Computed values

ZnAu3Y4 (P4/mmm), -3% biaxial strain parallel to (001), zero out-of-plane strain by DFT-r2SCAN => average nearest-neighbor distance 3.030 angstrom, minimum first-shell coordination distance d_min of Au 3.021 angstrom, distance from gold to the furthest atom in its first coordination sphere 3.634 angstrom
TiMo2WSe8 (P3m1) by DFT (LDA) => density of electronic states g(E) within roughly 0.4 eV on either side of the Fermi level 0.178 states/eV per atom
RhTa (Pm-3m) by RPA@PBEsol (remark: doubtful: it includes the strain energy of another functional's geometry) => formation energy from the elements -0.27 eV per atom
ordered AlP0.2Sb0.8 (R3m), biaxially strained by +1.5% in the (0001) plane by DFT-HSE06 => theoretical lowest direct band-gap energy E_dir 0.875 eV, directional harmonic mean hole mass ⟨1/mh*⟩⁻¹ 0.220 m_e, E_strained − E_unstrained 4.863 meV/atom, direction-averaged in-plane stress σip (positive for tension) 1.880 GPa